Formula & Symmetry & Case & Theory & Remark & Result \\
\hline
InMg$_{2}$CuSe$_{4}$ & Cm, #8 & - & r²SCAN+rVV10 & - & lattice thermal conductivity along the a axis at 300 K from the Boltzmann transport equation with r2SCAN 4.03 W m⁻¹ K⁻¹; κ$_{ph}$(300 K) parallel to b from the Peierls–Boltzmann equation at the r²SCAN level 4.60 W m⁻¹ K⁻¹; lattice contribution to the c-axis thermal conductivity at 300 K from Boltzmann transport theory at the r2SCAN level 3.55 W m⁻¹ K⁻¹; MFP below which phonons contribute 50% of κ$_{lat}$ at 300 K (r²SCAN, BTE) 61.3 nm; lattice contribution to the thermal conductivity at 300 K (directional average, single isotope per element, r2SCAN + BTE) 4.11 W m⁻¹ K⁻¹; Γ$_{4ph}$/Γ$_{total}$ of heat-carrying phonons (r2SCAN+vdW, 300 K) 16.6 % \\
CrB-type manganese monoboride & - & - & r²SCAN & - & modulus of elasticity in shear 197 GPa; E 470 GPa \\
CdHf$_{2}$ & I4/mmm, #139 & (105) slab & r²SCAN & - & workfunction 4.07 eV \\
GaBe$_{2}$CuTe$_{4}$ & I-42m, #121 & - & r²SCAN & - & E$_{form}$ -0.39 eV atom⁻¹ \\
ZnIn2GeN4 & Pc & - & HSE & - & calculated smallest valence-to-conduction band separation at the same k-point 1.63 eV \\
CeGeSi & I41md & - & r²SCAN & the magnetic order is undecided & maximum local magnetic moment 0.92 μ_B; magnetic polarization J 0.00 T; abs((N_↑ − N_↓)/(N_↑ + N_↓)) at E$_{F}$ 0.00 % \\
Zr$_{4}$ScN$_{4}$ & I4/m, #87 & - & r²SCAN, from the Fermi surface & - & ⟨ħω_p⟩ 4.11 eV \\
Hf2NbIn & P4/mmm & - & r²SCAN+rVV10, for the best-conducting or the mean polarisation & above a zero of ε1 at 1.74 eV that is too damped to count & lowest plasmon energy for the most conductive or the average polarisation 17.04 eV \\
BeYKF$_{6}$ & P2$_{1}$/m, #11 & - & r²SCAN & - & ρ$_{calc}$ 3.54 g cm⁻³; formation energy ΔE$_{cp}$ relative to the most competing phases -19 meV per atom; E$_{coh}$ 5.45 eV atom⁻¹ \\
AuBiSe & Pca2$_{1}$, #29 & - & phonons at Γ and the response to a field (r²SCAN+D4) & - & static dielectric constant used in AMSET 23.4; effective PO phonon energy ħω_PO 15 meV \\
SnBa$_{3}$Br$_{2}$ & Immm, #71 & - & r²SCAN+rVV10 & - & E$_{form}$ -1.64 eV atom⁻¹ \\
InAlAs2 & R3m & - & HSE & - & HSE06 BTE lattice thermal conductivity κ$_{L}$ in the best-conducting direction at 300 K 28.70 W m⁻¹ K⁻¹ \\